Simulation summary

Within rVV10, the Pd_{Cu} defect in theta-Al2Cu (1 out of 8) is found to have a density of states within about 0.4 eV of the Fermi level of 0.356 states/eV per atom.
The As_{Si} defect (site 1 of 2) in rhombohedral Sr3LaSi8 in R32, no. 155 (1 out of 16) was studied in DFT (r2SCAN), where its density of states within about 0.4 eV of the Fermi level equals 0.318 states/eV per atom.
hexagonal WMo6C7 in P-6m2, no. 187 was studied in SCAN, where its density of states within about 0.4 eV of the Fermi level equals 0.201 states/eV per atom.
Within rev-vdW-DF2, the S_{P} defect in trigonal MoP in P3m1, no. 156 (1 out of 18) is found to have a density of states within about 0.4 eV of the Fermi level of 0.368 states/eV per atom.
Within PW91, the Hf_{La} defect in cubic LaIr2 in Fd-3m, no. 227 (1 out of 8) is found to have a density of states within about 0.4 eV of the Fermi level of 0.714 states/eV per atom.
Within DFT (r2SCAN), the S_{As} defect in rhombohedral GaBPAs in R3m, no. 160 (1 out of 7) is found to have a density of states within about 0.4 eV of the Fermi level of 0.188 states/eV per atom.
Within DFT-PBEsol, a neutral H interstitial in NbMoS4 in P-6m2 (24-atom cell) is found to have a density of states within about 0.4 eV of the Fermi level of 0.268 states/eV per atom.
hexagonal NbMoAlC in P-6m2, no. 187 was studied in DFT (r2SCAN), where its density of states within about 0.4 eV of the Fermi level equals 0.435 states/eV per atom.
Within DFT-PBEsol, the V_{Re}^0 defect in trigonal ZrReSi in P31m, no. 157 (simulation box of 27 atoms) is found to have a density of states within about 0.4 eV of the Fermi level of 0.377 states/eV per atom.
Ca2CuGe in Amm2 was studied in revPBE, where its density of states within about 0.4 eV of the Fermi level equals 0.566 states/eV per atom.
Within DFT-PBE, the Se_{P} defect in rhombohedral Ti2NP in R-3m, no. 166 (25% Se-doped) (remark: doubtful: the average over energy may be far from the value at the Fermi level itself, and can even change the other way) is found to have a density of states within about 0.4 eV of the Fermi level of 0.463 states/eV per atom.
The Sb_{Sn} defect (site 1 of 3) in orthorhombic ordered Sn0.3125Ge0.6875 in Pmm2, no. 25 (1 out of 10) was studied in DFT (r2SCAN), where its density of states within about 0.4 eV of the Fermi level equals 0.115 states/eV per atom.
The As_{Si} defect (next to 2 Nb, 4 Si and 2 Ti) in orthorhombic Ti3NbSi8 in Amm2, no. 38 (3.12% As-doped) was studied in DFT-PBEsol, where its density of states within about 0.4 eV of the Fermi level equals 0.364 states/eV per atom.
Within DFT-PBEsol, Al substituting for Ni in hexagonal NiSe in P63/mmc (1 in 16) is found to have a density of states within about 0.4 eV of the Fermi level of 0.656 states/eV per atom.
Within vdW-DF, tetragonal AuAg9In2 in P4/mmm, no. 123 is found to have a density of states within about 0.4 eV of the Fermi level of 0.314 states/eV per atom.
The Si_{Ge} defect (site 8 of 9) in monoclinic ordered Sn0.1Ge0.9 in Cm, no. 8 (1 out of 27) was studied in DFT-PBEsol, where its density of states within about 0.4 eV of the Fermi level equals 0.067 states/eV per atom.
tetragonal ThCo2Si2 in I4/mmm, no. 139 was studied in DFT (r2SCAN), where its density of states within about 0.4 eV of the Fermi level equals 0.603 states/eV per atom and its largest spin moment on one atom equals 0.708 μB.
Within rSCAN, the Ga_{Sn} defect (12-fold site) in orthorhombic Ag3Cd3Sn2 in Pmm2, no. 25 (25% Ga-doped) is found to have a density of states within about 0.4 eV of the Fermi level of 0.303 states/eV per atom.
Within DFT-PBE, the Nb_{Zr} defect in monoclinic ZrPt3Si4 in Pm, no. 6 (biaxially strained by -3% in the ordered crystal's own (001) plane, 1 out of 4) is found to have a density of states within about 0.4 eV of the Fermi level of 0.433 states/eV per atom.
Within DFT-PBEsol, orthorhombic ordered Hf1.5Ti1.5CrN4 in Immm, no. 71 is found to have a density of states within about 0.4 eV of the Fermi level of 0.410 states/eV per atom, a spin polarisation near the Fermi level of 5.46 %, a largest spin moment on one atom of 2.355 μB and an energy of mixing from Ti3CrN4 and Hf3CrN4 in the P4/mmm structure of 19.52 meV/atom.
Within DFT-PBEsol, Ge substituting for Al in TiCuAl4 in I4/mmm (6.25% Ge) (remark: doubtful) is found to have a density of states within about 0.4 eV of the Fermi level of 0.671 states/eV per atom.
Within rev-vdW-DF2, hexagonal WSnSe4 in P-6m2, no. 187 (remark: doubtful: the average over energy may be far from the value at the Fermi level itself, and can even change the other way) is found to have a density of states within about 0.4 eV of the Fermi level of 0.293 states/eV per atom.
Within optB88-vdW, As substituting for Se (site 2 of 3) in Pd2Se3S in Pc (16.7% As) is found to have a density of states within about 0.4 eV of the Fermi level of 0.515 states/eV per atom.
Within DFT-PBE, B2 CoAl (remark: doubtful) is found to have a density of states within about 0.4 eV of the Fermi level of 0.451 states/eV per atom.
Within optB86b-vdW, the Nb_{W} defect in hexagonal WTiSe4 in P-6m2, no. 187 (1 out of 4) is found to have a density of states within about 0.4 eV of the Fermi level of 0.468 states/eV per atom.
The As_{Te} defect (site 3 of 5) in monoclinic ordered W0.5Mo0.5Se0.75Te1.25 in Pm, no. 6 (1 out of 10) was studied in DFT-PBE, where its density of states within about 0.4 eV of the Fermi level equals 0.326 states/eV per atom.
The Si_{Sb} defect in CuPt-ordered InAs0.5Sb0.5 (1 out of 7) was studied in DFT-PBE, where its density of states within about 0.4 eV of the Fermi level equals 0.152 states/eV per atom.
hexagonal KMo2AgC2 in P-6m2, no. 187 was studied in DFT-PBE, where its density of states within about 0.4 eV of the Fermi level equals 0.691 states/eV per atom.
The (010) surface of MnP-type PdGe in Pnma (5.3 Å film) was studied in DFT (r2SCAN), where its density of states within about 0.4 eV of the Fermi level equals 0.413 states/eV per atom.
monoclinic Fe5Co2Pt2Ni in P2/m, no. 10 was studied in DFT-PBEsol (remark: doubtful), where its density of states within about 0.4 eV of the Fermi level equals 0.887 states/eV per atom and its spin polarisation near the Fermi level equals -42.51 %.
Within MS2, cubic Co3RuSi8 in Pm-3m, no. 221 is found to have a density of states within about 0.4 eV of the Fermi level of 0.429 states/eV per atom.
Within SCAN, a neutral Mo-on-Ta antisite in TaMo2N3 in Pmm2 (24-atom cell) is found to have a density of states within about 0.4 eV of the Fermi level of 0.455 states/eV per atom.